- reaction [Sr(H2O)9]²⁺ + NO3⁻ ⇌ [Sr(NO3)(H2O)8]⁺ + H2O in aqueous solution, ligand, in any protonation state: nitrate: ωB97M-V/SMD//B3LYP-D4 with no outer waters (remark: this method missed its lab check; the method's mean absolute error on like measurements is 8.1 log units) log10 of the binding constant at 25 °C 0.0, standard Gibbs energy of reaction at 25 °C 0.0 kJ/mol
- CF3C(O)2CHC(CF3)O adsorbed on the Cu (111) facet: optB88-vdW//rev-vdW-DF2 (remark: the same calculation in rev-vdW-DF2 missed its lab check) formation energy (against H2O(g), CH4(g), HF(g) and H2(g)) 9.46 eV
- SiCl2 adsorbed on the Rh (111) facet: optB88-vdW//rev-vdW-DF2 (remark: the same calculation in rev-vdW-DF2 missed its lab check) adsorption energy (negative if bound) -3.34 eV, formation energy (against HCl(g), SiH4(g) and H2(g)) -3.59 eV
- a-HfO2 with OH coverage of 6.7 nm⁻², C atom (bonded to 2 O and C) of intact adsorbed acetic acid, at a coverage of 0.84/nm²: HSE06 ΔSCF on r2SCAN+rVV10 geometries (remark: its lab check passed, but had no case like this; one small patch, and a learned potential made the glass; less sure, as electrons probably drifted into a level that the hole pulls down) core-level C 1s binding energy (from the vacuum level of the adsorbate-free surface, calibrated to one measured line) 294.33 eV
- B in place of Si at the Σ3 (112)[1-10] symmetric tilt boundary of CaF2-structure CoSi2, substitutional at the most compressed Si site, one solute per 1.04 nm²: r2SCAN meta-GGA (remark: not checked against measurements) segregation energy from a substitutional site in bulk CoSi2 (negative if bound) -0.61 eV
- oxygen vacancy (V_O) in amorphous indium gallium zinc oxide with In:Ga:Zn = 1:1:2, 162-atom model no. 2: HSE06 (relaxed in HSE06) (remark: a learned potential made the glass; not checked against measurements) long-range migration barrier from the deepest site (charge +2) 1.40 eV
- Br-terminated Si(111) (one Br per surface Si atom), etch step (*Si)3SiBr + H2O(g) → (*Si)2SiBr(OH) + *SiH (H2O breaking the Si-Si back bond), in-plane cell area of 1.15 nm²: r2SCAN+rVV10 Si-O distance at the transition state (a bond that the reaction forms) 1.72 Å, Si-H distance at the transition state (a bond that the reaction forms) 1.75 Å, O-H distance at the transition state (a bond that the reaction breaks) 1.11 Å, Si-Si distance at the transition state (a bond that the reaction breaks) 3.42 Å, lower bound on the transition state's imaginary frequency 338 cm-1
- N on O's site in amorphous In-Ga-Zn oxide (In:Ga:Zn = 4:1:1), at an O site originally bonded to Ga at 2.07 Å, In at 2.18 Å, In at 2.19 Å, In at 2.20 Å, Fermi level at the conduction band minimum, against ½N2 and ½O2: HSE06 hybrid DFT (remark: a learned potential made the glass; not checked against measurements, and a related check on crystals missed; one site in one model) formation energy (charge +1) 5.54 eV, formation energy (charge -1) 4.61 eV
- gas-phase ion-pair formation e⁻ + SiEt2Cl → SiEtCl⁻ + C2H5⁺ + e⁻: ωB97M-V//ωB97X-D3(BJ) (remark: not checked against measurements) thermochemical threshold energy at 0 K 9.32 eV
- undercoordinated Si atom (two bonds to O, one to Si, one dangling) near the boundary between SiO2 and the (110) surface of Si0.75Ge0.25 strained to a Si substrate, a-SiO2 side of interface 1, d = 1.4 Å: HSE06 hybrid DFT (remark: one site in one model; this method missed its lab check) transition level above valence band of Si0.75Ge0.25 (+1/0) 0.35 eV, transition level below conduction band of Si0.75Ge0.25 (+1/0) 0.55 eV, transition level above valence band of amorphous SiO2 (+1/0) 4.16 eV, transition level below conduction band of amorphous SiO2 (+1/0) 3.31 eV
- AlMe2(OiPr) adsorbed on hydroxylated bixbyite Y2O3(111), with 3.1 bridging OH per nm², adsorbed without dissociation, 0.52/nm²: RPBE-D3//r2SCAN+rVV10 (remark: not checked against measurements; counts from the monomer, though the vapour can be largely dimers) adsorption energy (negative if bound) -3.06 eV
- fluorinated monoclinic HfO2(-111), with 18.3 F per nm², reaction Hf* + 4 F* + 3 SiBr4(g) → Hf vacancy + HfFBr3(g) + 3 SiFBr3(g) at a top Hf atom (originally bonded to already come out onto the surface, 6.3 Å from its site, and has 6 F), in a rebuilt form of the surface, 1.31 nm² cell: rev-vdW-DF2//r2SCAN+rVV10 (remark: r2SCAN+rVV10 missed its lab check on which materials etch; the surface has many rebuilt forms, and lower ones may exist; the surface is metastable, as it has a lower form) overall reaction energy per atom removed 1.46 eV